According to CCSD(T)//ωB97X-D3(BJ), F atom elimination from GeFI upon gas-phase electron capture to leave the GeI⁻ anion (remark: not checked against measurements) has a thermochemical threshold Eth(0 K) of 3.74 eV.